DFT results

GGA-PBEsol gives the V-Au compound VAu in No. 129 (in the TiAu lattice) a magnetic moment per atom of 0.32 μB/atom.